DFT results

At the r²SCAN ΔSCF on r²SCAN+rVV10 geometries level, a surface Sn atom (bonded to 5 O, and to Cl of the adsorbate; 1.3 Å below the adsorbate-free surface's top heavy atom; one of 2 alike) beside the adsorbed product of the step MoO2Cl2 → MoO2Cl* + Cl* on bare rutile SnO2(110) (coverage 0.78 per nm²) (remark: its lab check passed, but had no case like this; its calibration, in a metal, may not carry over; the product may have lower forms) shows a core-level Sn 3d5/2 binding energy (from the vacuum level of the adsorbate-free surface, calibrated to one measured line) of 493.20 eV.

At the PBEsol ΔSCF on r²SCAN+rVV10 geometries level, a Sn atom (in a molecule with no bond to the surface; bonded to 4 N) of intact adsorbed Sn(NMe2)4 on α-cristobalite SiO2(101) surface with 4.9 single silanol groups per nm² (surface coverage 0.61 nm⁻²) (remark: its lab check passed, but had no case like this; its calibration, in a metal, may not carry over) shows a core-level Sn 3d5/2 binding energy (from the vacuum level of the adsorbate-free surface, calibrated to one measured line) of 492.57 eV.